DFT results

compound & symmetry & system & method & remark & result & experiment \\
\hline
lanthanum gold bromide (La4AuBr5) & C2/m & (010) facet, d_slab = 4.1 Å & vdW-DF2 & - & electronic DOS in a window of about ±0.2 eV centered on the Fermi energy 0.645 states/eV per atom & - \\
Cu2HgSiS4 & I-42m & - & vdW-DF2 & - & V/N 21.6 A^3/atom & - \\
ZnIn2S4 (ZIS) & R3m & free-standing 2D crystal, layer count 1 & r2SCAN+D4 & doubtful & ionization potential (IP) 4.08 eV & - \\
HgSe (mercury selenide) & Pmmn & (001) facet, d_slab = 12.8 Å & GAM & - & calculated Eg 0.00 eV & bulk HgSe (F-43m): band gap 0.0 eV (zero-gap material) \\
strontium lutetium bismuth oxide (Sr2LuBiO6) & C2/m & - & r2SCAN & - & cell length a 10.18 angstrom; b lattice parameter 5.908 angstrom; unit-cell edge length c 5.930 angstrom & - \\
scandium zirconium nitride (Sc2ZrN2) & R-3m & Sc-site Hf (Hf_Sc), 1 of 14 replaced & PET-OMat-S (machine-learned potential) & - & substitution energy E_sub 0.26 eV & - \\
Zr2InC & R-3m & neutral Zr-on-In antisite, 52-atom cell & HSE06 & - & electronic DOS in a window of about ±0.4 eV centered on the Fermi energy 0.343 states/eV per atom & - \\
Pd3Al intermetallic & I4/mcm & (101) facet, d_slab = 8.9 Å & r2SCAN & - & work function φ 4.78 eV & - \\
LaNbO4 (lanthanum niobate) & I41/a & Nb-site As (As_Nb), 1 of 10 replaced & r2SCAN & - & cell length a 5.388 angstrom; unit-cell edge length c 11.65 angstrom; ⟨d⟩ from the doped site to its 4 NNs 1.706 angstrom; relative change in volume per atom -0.448 % & - \\
FePd3Cu intermetallic & Cmcm & - & HSE06 & - & total magnetic moment per atom 0.88 Bohr magnetons per atom & - \\
ordered CdS0.5Te0.5 & R3m & neutral S vacancy defect (v_S) (site 3 of 4), 48-atom cell, μi = μi(pure element) & LDA & doubtful: it includes the strain energy of another functional's geometry & ΔEf 3.00 eV & - \\
SnSi3 & Pmmn & (100) surface, 8.1 Å film, hydrogen-capped & HISS+SOC & - & calculated minimum direct energy gap 2.140 eV & - \\